DFT results

Ti4Pd4Zn (I4/mmm), neutral Ti vacancy, 27-atom cell
functional: r2SCAN
near-Fermi-level density of states (DOS, window half-width ≈ 0.4 eV): 0.872 states/eV per atom